## a single Ir adatom at an A step (with a square microfacet) of Hf(0001)
GGA-PBEsol results
distance to the nearest Hf atom (at the step's foot): 2.55 Å
magnitude of its Hirshfeld spin moment (at the step's foot): 0.00 μB